First-principles data

| crystal | space group | system | method | remark | net magnetic moment μ [μB/atom] |
|---|---|---|---|---|---|
| HgMnTe<sub>2</sub> | R-3m | (11-20)-oriented surface, 5.7 Å film | HSE06 hybrid DFT | - | 0.9 |
| NiFe<sub>2</sub>Mn | I4/mmm | (1 0 0)-oriented surface, 5.2 Å film | HSE06 hybrid DFT | - | 2.7 |
| Ni<sub>5</sub>Mg | Cmmm | (0 1 0)-oriented surface, 10.7 Å film | r2SCAN+rVV10 | - | 0.5 |
| WCrN<sub>2</sub> | R3m | (11-20)-oriented surface, 7.1 Å film | r2SCAN meta-GGA | not the ground state | 0.8 |
| Mn<sub>3</sub>NaO<sub>6</sub> | C2/m | (0 1 0)-oriented surface, 12.6 Å film | HISS | - | 0.9 |
| Co<sub>5</sub>Fe | P-62m | (10-10)-oriented surface, 14.8 Å film | HSE06 hybrid DFT | doubtful: the cells may be in different spin or electronic states, so their differences needn't come from the stated change | 2.1 |
| Fe<sub>3</sub>Y<sub>2</sub>Si | P6<sub>3</sub>/mmc | (10-10)-oriented surface, 13.2 Å film | HSE06 hybrid DFT | - | 1.1 |
| ULi<sub>2</sub>N<sub>2</sub> | P-3m1 | (11-20)-oriented surface, 6.9 Å film | PBEsol+SOC | - | 0.3 |
| Ni<sub>4</sub>Pd | - | (100)-oriented film, about 7 Å thick ({211} on the underlying cubic axes), with Pt for the outermost Ni | DFT (PBEsol) | - | 0.5 |
| CoFe<sub>4</sub>Zr<sub>5</sub> | P4/mmm | (1 1 0)-oriented surface, 6.6 Å film | DFT (PBEsol) | - | 0.2 |
| Ni<sub>5</sub>Pt<sub>2</sub>Co<sub>2</sub> | C2/m | - | WC | - | 0.9 |
| CsRb2Cr3Se6 | Cm | - | DFT (PBEsol) | - | 0.8 |
| MnFrBr<sub>3</sub> | P6<sub>3</sub>/mmc | - | DFT (PBEsol) | not the ground state | 1.0 |
| Ni<sub>2</sub>PtCo | I4/mmm | (1 0 0)-oriented surface, 3.6 Å film | optB88-vdW | - | 0.9 |
| Bi<sub>4</sub>Mn<sub>4</sub>CaBa | Pm | - | r2SCAN meta-GGA | not the ground state | 1.7 |
| MnCoS<sub>3</sub> | P2<sub>1</sub>/m | (1 0 0)-oriented surface, 17.0 Å film | DFT (PBEsol) | - | 0.5 |
| NiFe<sub>3</sub>Mn | R3m | (11-20)-oriented surface, 6.1 Å film | DFT-LDA | doubtful | 1.5 |
| (010)-oriented RuCrO₄ surface | Cmmm | thickness t = 9.6 Å | mBEEF | doubtful | 0.5 |
| PdCo<sub>3</sub> | I4/mmm | (1 0 0)-oriented surface, 7.2 Å film | r2SCAN+rVV10 | - | 1.5 |
| Ga<sub>2</sub>Co<sub>3</sub>Fe | P4/mmm | - | MS2 | - | 0.9 |
| FrOsF6 | R-3 | - | r2SCAN+D3(BJ)-ATM | - | 0.4 |
| Cu<sub>5</sub>NiPt<sub>2</sub> | R3m | (11-20)-oriented surface, 6.6 Å film | DFT (PBEsol) | - | 0.1 |
| InCo | P6/mmm | - | HISS | - | 0.8 |
| In<sub>6</sub>TiSc<sub>5</sub> | Immm | (0 0 1)-oriented surface, 19.9 Å film | SOGGA | - | 0.2 |
| BiMnSe3 | P21/m | (010) surface, 12.7 Å film | HSE06 hybrid DFT | - | 0.7 |
| Pt<sub>2</sub>VS<sub>3</sub>Se<sub>3</sub> | Cm | ultrathin sheet, 2 layers | DFT-LDA | doubtful: the smearing may have much effect on the result | 0.1 |
| AuY | - | (100)-oriented film, about 11 Å thick, with Co for the outermost Au | HSE06 hybrid DFT | - | 0.2 |
| MnAuAg | I4mm | (100) surface, 8.3 Å film | WC | - | 1.4 |
| Cr3Pd2 | - | (110) film, about 8 Å thick, with Fe for the outermost Cr | r2SCAN meta-GGA | doubtful | 0.9 |
| NiRb<sub>2</sub>Cl<sub>5</sub> | I4mm | (1 0 0)-oriented surface, 7.0 Å film | PBEsol+SOC | - | 0.1 |
| Rh2Co | - | (0001) film, about 13 Å thick ({111} on the underlying cubic axes), with Ru for the outermost Rh | r2SCAN meta-GGA | - | 0.6 |
| Ga<sub>2</sub>RuFe<sub>3</sub> | P1 | - | HSE06 hybrid DFT | - | 1.6 |